Simulation summary

HSE03 gives a neutral Ga vacancy (5-fold site) in Ga7Pt4Sr3 in P-1 (28 atoms per supercell) a density of states within about 0.4 eV of the Fermi level of 0.369 states/eV per atom.
r2SCAN+SOC gives A15 Nb3Sn in Pm-3n a density of states within about 0.4 eV of the Fermi level of 1.095 states/eV per atom.
PBEsol gives Al4Ag4CaSr in Imma a density of states within about 0.4 eV of the Fermi level of 0.503 states/eV per atom and an energy of mixing from SrAg2Al2 and CaAg2Al2 in the P4/nmm structure of 0.658 meV/atom.
rVV10 gives a neutral Se vacancy (site 2 of 5) in HfPt4Se10 in P-3m1 (45-atom cell) a density of states within about 0.4 eV of the Fermi level of 0.269 states/eV per atom.
r2SCAN+SOC predicts that Bi2RhY in C2/m (remark: doubtful: the cells may differ in a second way, such as a distortion that only some of them made, so their differences needn't come from the stated change) has a density of states within about 0.4 eV of the Fermi level of 0.689 states/eV per atom.
HISS predicts that a neutral Sc vacancy (site 2 of 2) in TiSc3N4 in Cmmm (32 atoms per supercell) has a density of states within about 0.4 eV of the Fermi level of 0.076 states/eV per atom.
rev-vdW-DF2 gives substitutional Y on the Ca site in Al4InPt3Ca2 in P-4m2 (with 25% yttrium) a density of states within about 0.4 eV of the Fermi level of 0.497 states/eV per atom.
HSE06+D3(BJ) predicts that a neutral F vacancy (2-fold site) in PdHF6 in C2/m (32 atoms per supercell) has a density of states within about 0.4 eV of the Fermi level of 0.258 states/eV per atom.